F_i point defect near the interface of a-Al$_2$O$_3$ on a-InGaZn$_4$O$_7$, 3.7 Å into the amorphous Al2O3 from interface 1, bonded to 1 Al at charge +1, bonded to 2 Al at charge -1, Fermi level at the VBM of amorphous InGaZn4O7, against F2 molecules by HISS (remark: one site in one model; not checked against measurements) => formation energy of the 0 charge state -0.96 eV, formation energy of the -1 charge state 0.07 eV
CH$_3$ adsorbed on the Al/Ni-terminated (110) surface of NiAl precovered with 1.2 iPr-dad per nm², 1.64 nm² cell, iPr-dad: 1,4-diisopropyl-1,4-diazabutadiene by rev-vdW-DF2 => nearest-neighbour C_ads–Al_surf distance 2.19 Å, nearest-neighbour C_ads–Ni_surf distance 2.27 Å, C–H bond distance in the adsorbate 1.11 Å